Computed values

| Crystal | Symmetry | System | Theory | Remark | Result |
|---|---|---|---|---|---|
| amorphous In-Ga-Zn oxide (In:Ga:Zn = 2:3:1) | - | In atom (neighbours O at 2.09, 2.10, 2.12, 2.21 and 2.31 Å; nearest metal Ga at 3.13 Å; 2.37 Å from the defect) at an O vacancy (charge +1; the missing O was bonded to 2 In and 2 Ga; nearest metals In at 2.0 Å, In at 2.4 Å, Ga at 2.4 Å, Ga at 2.7 Å and Zn at 3.1 Å) | LAK on r²SCAN geometries | a learned potential made the glass; it may ionize in a larger cell; this form is never the stable one in HSE06 | atomic s spin population ρ_s in the PAW sphere 0.012 electrons; spin-up minus spin-down p occupancy of the atom's PAW sphere 0.008 electrons; d component of the site-projected spin magnetisation (PAW sphere) 0.005 electrons |
| cubic diamond (C) | - | point defect Ru_C, zero net charge | PBEsol (partly with r²SCAN force constants) + T-matrix and Boltzmann transport | the same calculation in r2SCAN missed its lab check; rough, as it's largely extrapolated to long waves; from a small supercell, whose images affect the defect strongly | lattice thermal conductivity at room temperature for a defect concentration of 1 × 10²¹ cm⁻³ 132 W m-1 K-1 |
| SiClF₃ adsorbed on the Si-terminated NiSi₂(111) surface | - | - | r²SCAN+rVV10//rev-vdW-DF2 | the same calculation in rev-vdW-DF2 missed its lab check | adsorption energy E_ads (negative = bound) -0.29 eV; ΔE_form (ref. HF(g), SiH₄(g), HCl(g), H₂(g)) -5.27 eV |
| non-crystalline In–Ga–Zn oxide with [In]:[Ga]:[Zn] = 2:1:3 | - | Zn atom (bonded to 4 O at 1.94 to 2.00 Å), defect-free, melt-quenched sample 1 | r2SCAN meta-GGA | such values missed their lab check; a learned potential made the glass | ⁶⁷Zn quadrupolar coupling constant C_Q 20.9 MHz; quadrupole asymmetry parameter η 0.14 |
| oxygen vacancy with incorporated fluorine near the interface between amorphous HfO₂ and the amorphous InGa₃Zn₂O₈ beneath it | - | z = 1.4 Å into amorphous InGa₃Zn₂O₈, with z = 0 at interface 1 | HSE06 hybrid DFT | one site in one model; includes a wider rearrangement of the stack; not checked against measurements | energy gain on capture of a free F atom (positive if bound) without change of the charge state +1 5.37 eV |
| β-Si₃N₄(0001) surface terminated with 6.0 NH₂ and 6.0 NH per nm² | - | band of the rock of NH2 bonded to Si (4 modes per cell) at the reacting site before the step N-H* + Hf(MeCp)2Me(OMe) → N-Hf(MeCp)2(OMe)* + CH4, in-plane cell area of 1.5 nm² | DFT (PBEsol) | not checked against measurements; rough, from few k-points | in-plane infrared intensity I_x + I_y per cell 370 km/mol |
| N₂H₄ adsorbed on the hydroxylated monoclinic ZrO₂ (1̄11) surface (4.5 bridging OH/nm²) | - | intact molecule, surface coverage 0.75 nm^-2 | HSE06-D3//r²SCAN+rVV10 | not checked against measurements | adsorption energy (negative if bound) -1.38 eV |
| an O vacancy in amorphous In-Ga oxide (In:Ga = 2:1) | - | 180-atom sample no. 8, Fermi level at the conduction band minimum, against ½O2 | r2SCAN meta-GGA | a learned potential made the glass; not checked against measurements; the highest saddle's energy is only estimated | sum of the lowest formation energy and the long-range migration barrier, charge +2 2.21 eV |
| interstitial H in a-InGaZnO₄ at a reduced density of 5.24 g/cm³ | - | 168-atom supercell, sample 1 | HISS + transition-state theory with r²SCAN prefactors | a learned potential made the glass; the activation energy is too high, to judge by measurements | activation energy for defect diffusion (charge +1, 100–400 °C) 1.26 eV; log₁₀(D₀ / cm² s⁻¹) for charge state +1, 100–400 °C -0.3 |
| H-passivated Si(110) with a single H bonded to every outermost Si atom | - | reaction SnCl4 → SnCl3* + Cl* (opening one of the surface's Si-Si bonds), at a gas pressure of 10 Pa, in a 1.25 nm² simulation cell | transition-state theory on HSE06-D3(BJ)//r²SCAN+rVV10 | r2SCAN+rVV10 missed its lab check on sticking probabilities; a lower path may exist; with estimated vibrations | log10(k/s⁻¹) from the adsorbed state at 250 °C -9.1 |
| electron ionization of gaseous WOCl₄(C₂H₄) with neutral loss of WOCl₄ to leave C₂H₄⁺ and 2 free electrons | - | - | PBE0-D3(BJ)//ωB97X-D3(BJ) | not checked against measurements | minimum energy thermochemically required for the reaction at 0 K 10.48 eV |
| monoclinic HfO₂ | - | point defect Te_O, O site, CN = 3 (Hf), d_avg = 2.08 Å, M = 1 μB (q = +3), 0 μB (q = +2), metastable at q = +3 | r2SCAN meta-GGA | it has rearranged away from the named sites; one charge is never the lowest (negative U); such values missed their lab check | Franck–Condon energy E_FC in final charge state +3, from the ground-state geometry of initial charge state +2 0.87 eV; Huang–Rhys factor on the q = +3 potential energy surface, starting from the q = +2 structure 22; energy of the effective phonon mode at charge +3, 1D configuration coordinate for the +3/+2 transition 31 meV; Franck–Condon energy E_FC in final charge state +2, from the ground-state geometry of initial charge state +3 0.93 eV; Huang–Rhys factor on the q = +2 potential energy surface, starting from the q = +3 structure 24; energy of the effective phonon mode at charge +2, 1D configuration coordinate for the +3/+2 transition 31 meV |
| perovskite SrTiO3 with 4 Y for Sr and 4 Al for Ti in 8 formula units | - | one quasi-random cell, stress-free, space group P1, pseudocubic axes a ≤ b ≤ c | DFT-LDA | not checked against measurements | length of lattice vector a 3.743 angstrom; b lattice parameter 3.760 angstrom; c-axis length 3.769 angstrom; V per formula unit 53.05 Å^3; average M–X–M angle between connected octahedra 158.3 degrees; maximum lattice angle deviation from 90° 0.6 degrees |
| alpha-quartz SiO₂ | - | point defect Naᵢ | HSE06 hybrid DFT | a lower state may be missing; this method missed its lab check on levels | PL band width W(300 K) for hole capture by the 0 state 1.14 eV |
| elementary step CH₂OH* + * → CH₂* + OH* on Si-terminated Mo₅Si₃(110) | - | - | RPBE//rev-vdW-DF2 | - | intrinsic activation energy of the surface step, from the adsorbed reactant 0.52 eV |
| clean α-Al₂O₃(0001) slab | - | C atom (bonded to H, O and 2 C) of intact adsorbed iPrOH, adsorbed at a surface density of 0.73 × 10¹⁴ per cm² | r²SCAN ΔSCF on r²SCAN+rVV10 geometries | - | C 1s binding energy (referenced to the vacuum level of the adsorbate-free surface, calibrated to one measured line) 292.78 eV |
| a-TiO₂ with a surface OH coverage of 4.1 per nm² | - | reaction [C4H11O3P]* + Ru(tmm)(CO)3 → [C4H11O3P]Ru(tmm)(CO)2* + CO (Ru(tmm)(CO)3 = tricarbonyl(trimethylenemethane)ruthenium) at a full inhibitor layer of butylphosphonic acid (bound by BuPO3H2 + OH* → PC4H10O3* + H2O; 3.4 per nm²), at a gas pressure of 10 Pa, in a 1.46 nm² simulation cell | transition-state theory on ωB97M-V//r²SCAN+rVV10 | not checked against measurements; an unconfirmed saddle; one patch of a glass that a learned potential made; the separated products may be too high; with estimated vibrations | log10 of the net rate per site in s⁻¹ at 150 °C, ignoring competing reactions -11.6; log10 of the net rate per site in s⁻¹ at 250 °C, ignoring competing reactions -9.6; log10 of the net rate per site in s⁻¹ at 350 °C, ignoring competing reactions -8.2 |
| gaseous CdF | - | name: cadmium monofluoride | r²SCAN-D4//ωB97X-D3(BJ) | not checked against measurements | vertical ionization potential 9.23 eV; IE_ad 9.15 eV; electron affinity at the fixed neutral geometry 1.92 eV; electron affinity E(optimized neutral) − E(optimized anion) 2.05 eV; vertical electron detachment energy of the anion 2.26 eV |
| baddeleyite-type TiO2 with 5 Zr for Ti in 8 formula units | - | one quasi-random cell, stress-free | DFT (PBEsol) | not checked against measurements; these methods wrongly put other TiO2 phases below rutile; the baddeleyite-type cell's phonons weren't tested | E − E_rutile -108.4 meV per formula unit |
| monoclinic Ga₂O₃ | - | point defect Auᵢ, in the energetically most favorable arrangement on its migration route | HSE06 hybrid DFT | not checked against measurements | trace of the relaxation volume tensor for q = +1, E_F at the VBM 18.9 Å^3; defect relaxation volume in charge state +1 at E_F = E_CBM 26.3 Å^3 |
| CrB-type VB | Cmcm | r2SCAN structure, axes c < a < b | LAK + Boltzmann transport with a constant relaxation time | the same calculation in r2SCAN missed its lab check on Hall coefficients for a constant mean free path | ordinary R_H (B ∥ a, B → 0, 295 K) -6.91 ×10⁻¹⁰ m³/C; ordinary Hall coefficient R_0 at 295 K in a weak field parallel to b (negative for electron-like carriers) -3.45 ×10⁻¹⁰ m³/C; ordinary part of the weak-field Hall coefficient at 295 K for H//c (R_H < 0 if electron-like) -10.8 ×10⁻¹⁰ m³/C; ordinary ⟨R_H⟩ (295 K, B → 0, orientation average) -7.04 ×10⁻¹⁰ m³/C |
| antiparallel bilayer of WSe2 sliding from AbA BaB to AbA CbC stacking | - | atomic planes listed from the bottom, A/B/C for anions and a/b/c for cations | optB86b-vdW | not checked against measurements; sensitive to the choice of valence shells | E_b per unit area between layers stacked AbA BaB 25.21 meV Å⁻²; sliding energy barrier from AbA BaB stacking 28.49 meV per unit cell; areal energy barrier for lateral sliding out of the AbA BaB stacking order 3.027 meV Å⁻²; sliding barrier height (initial stacking AbA CbC) 3.41 meV per unit cell; maximum interlayer shear stress for sliding out of AbA BaB stacking 620 MPa |
| surface-bound SiCl₃ on (210)-oriented TiSi (silicon termination, axial lengths b < c < a) | - | - | r²SCAN+rVV10//rev-vdW-DF2 | the same calculation in rev-vdW-DF2 missed its lab check | energy of formation from HCl(g), SiH₄(g) and H₂(g) -3.98 eV |
| cubic ScAl₃ | No. 221 | suspended (111)-oriented film, 1.89 nm in thickness,, slab of 8 atomic layers, ordered O adlayer (3.5 atoms/nm²) on the top surface, 300 K, transport along [12̄1] | r2SCAN meta-GGA | not checked against measurements | conductance per unit width in the ballistic limit (Fermi energy shifted by -0.2 eV) 9.54 G₀/nm; conductance per unit width in the ballistic limit (Fermi energy shifted by -0.1 eV) 8.67 G₀/nm; conductance per unit width in the ballistic limit (Fermi energy shifted by +0.1 eV) 7.94 G₀/nm; conductance per unit width in the ballistic limit (Fermi energy shifted by +0.2 eV) 8.88 G₀/nm |